DFT results

formula & symmetry & functional & density ρ [g/cc] & formation energy ΔE$_{cp}$ relative to the most competing phases [meV per atom] & atomization energy per atom [eV atom⁻¹] & D(E$_{F}$) [per eV per atom] \\
\hline
Au2 Ca1 P2 Sr1 & P6$_{3}$/mmc & r²SCAN & 7.36 & 9 & 3.94 & 0.112 \\